PtS2 [P63mc], sheet, 1 layer
functional: DFT-LDA
ionisation energy: 6.53 eV

Na3Ba3AsSb2, (10-10) film, ~7 Å thick, indexed on the ordered crystal's axes, outermost Ba replaced by Ca
functional: r2SCAN meta-GGA
ionisation energy: 3.66 eV

PtSiS [Pca21], (100) surface, 11.5 Å film
functional: EV93
ionisation energy: 4.60 eV

MgCdSeTe [R3m], (11-20) surface, 11.0 Å thick layer
functional: HISS+SOC
ionisation energy: 6.07 eV

Li2CaI4 [C2/m], (110) surface, 17.3 Å thick layer
functional: HSE12s
ionisation energy: 7.21 eV

ZrMo2SiC4 [P3m1], (11-20) surface, 6.8 Å film
functional: HSE06 hybrid DFT
ionisation energy: 4.14 eV

La2PbI2 [P-3m1], sheet, 1L nanosheet
functional: r²SCAN+D3(BJ)
ionisation energy: 4.53 eV

AuAg2SiSe4 [I-42m], (100) surface, 11.5 Å film
functional: r2SCAN meta-GGA
ionisation energy: 5.95 eV